Computed values

formula & system & functional & d_min(N_ads-Ir_surf) [Å] \\
\hline
MeNH2 adsorbed on bare Ir(111) & molecular adsorption, coverage 0.98 nm⁻² & vdW-DF2 & 2.25 \\